Simulation summary

We ran r2SCAN on r2SCAN+rVV10 geometries on a slab model of the tetragonal HfO2 (110) surface (P42/nmc, free-standing, 8 cation layers) (indexed with a = 3.6 Å, b = 3.6 Å, c = 5.2 Å, 2 × (O → 2 F) per 26 Å² surface cell on each side) (remark: not checked against measurements; the bare film is only metastable; it may have no barrier to the lower form; only metastable) and found that its energy of the exchange reaction between the bare film and HF, evolving H2O, per O replaced by 2 F (negative if exothermic) is -2.841 eV.

When an antipolar Pbca ZrO2 (100) slab in vacuum (6 cation layers) (Miller indices referred to a 10.1 × 5.3 × 5.1 Å cell, 1 NH3 adsorbed per 27 Å² surface cell on each side) is calculated with r2SCAN on r2SCAN+rVV10 geometries (remark: not checked against measurements; the bare film is only metastable), the energy of adsorption on the initially bare film, per NH3 (negative when energetically favoured) is -1.420 eV.

When a slab model of the tetragonal Hf0.5Zr0.5O2 (112) surface (P42/nmc, free-standing, 8 cation layers) (indexed with a = 3.6 Å, b = 3.6 Å, c = 5.2 Å, Hf and Zr on alternating planes, each surface with 1 NH in place of O per 37 Å²) is calculated with one-shot HSE06 on r2SCAN+rVV10 orbitals and geometries (remark: not checked against measurements; it may have no barrier to the lower form; rough, as the bare film leaves this phase; only metastable), the formation energy per NH replacing one O of the pristine slab, using NH3 and producing H2O (negative if favorable) is 1.197 eV.